Computed values

DFT-r2SCAN gives trigonal B₆Sb₅P (space group P31m) (+4.5% shear deformation between [11-20] and [0001]) (remark: without LO-TO splitting) a maximum zone-center phonon frequency (no LO-TO splitting) of 696 cm^-1.